Formula; Symmetry; System; Theory; Remark; Result
fcc copper; -; diffusion of Cu-site Nb via Cu vacancies, path: the lowest for long-range travel; DFT (PBEsol); -; migration energy ΔE_m 0.72 eV
C₂H₂ on the bare p(2×2)-reconstructed Ge(100) surface with buckled dimers; -; molecular adsorption, coverage 0.78 nm⁻²; ωB97M-V//r2SCAN+rVV10; the same calculation in r2SCAN+rVV10 missed its lab check; adsorption energy (negative if bound) -1.99 eV
monoclinic zirconium oxide; P2₁/c, #14; Al substituting for Zr, charge +1, spin 1, about C1 symmetry, nucleus: O with 1 Al at 2.00 Å and 3 Zr at 2.13 to 2.36 Å, 2.89 Å from the atom with the most spin; PBEsol on HSE06 geometries; a lower, rearranged state exists; "isotropic hyperfine parameter a for ¹⁷O -1.24 MHz; ¹⁷O dipolar hyperfine coupling T (A∥ = a_iso + 2T) -2.81 MHz; ¹⁷O C_Q -0.95 MHz; spin-up minus spin-down electron count in the atom's Voronoi cell 0.054 electrons"
(2×1)-reconstructed Si(100) with one Cl on every dimer atom after Cl→F exchange of 6.8 per nm²; -; reaction Cl(surface) + 1/2 F2(g) → F(surface) + 1/2 Cl2(g), in-plane supercell area: 1.18 nm2; rev-vdW-DF2//r2SCAN+rVV10; r2SCAN+rVV10 missed its lab check on metals; mean differential reaction energy over the range from zero to this coverage -1.98 eV
zinc blende gallium(III) phosphide; -; interstitial N diffusion, path: the lowest for long-range travel, charge 0; DFT (PBEsol); not checked against measurements; "lowest eigenvalue of the saddle-point elastic dipole tensor relative to the orientation-averaged ground state (positive for lattice expansion) -4.3 eV; intermediate principal component of the activation elastic dipole, saddle point minus orientation-averaged ground state (positive if it expands the crystal) -1.7 eV; largest eigenvalue of ΔP_ij = P_ij(saddle) − ⟨P_ij(ground state)⟩ averaged over orientations (positive for lattice expansion) 5.1 eV"
tantalum metal; Im-3m, #229; free-standing [110] nanowire (d = 0.63 nm), 8-atom repeat unit; r2SCAN meta-GGA; magnetic here, unlike the bulk, perhaps spuriously; "mean relative bond-length change Δd/d_0 on relaxing the ideal bulk-truncated structure -5.6 %; max. NW cross-sectional width (nucleus to nucleus) 4.6 Å"
(CH₃)₂NNH₂* → N(CH₃)₂* + NH₂* on Ir(111) precovered with 9.7 F atoms/nm²; -; periodic surface cell of 1.03 square nanometres; r2SCAN+rVV10//rev-vdW-DF2; not checked against measurements; ΔE of reaction with adsorbates at infinite separation -0.53 eV
gaseous MoF5(SMe)⁻; -; doublet, anion of: pentafluoro(methanethiolato)molybdenum; ωB97X-D3(BJ); -; "net Hirshfeld charge on the Mo atom 0.81 e; lowest net atomic charge on F from Hirshfeld population analysis -0.35 e; most positive Hirshfeld charge on a single F atom -0.29 e; Hirshfeld charge on the methanethiolato ligand -0.28 e; Mo Hirshfeld spin population 0.81; least positive Hirshfeld spin population of any fluorine atom 0.03"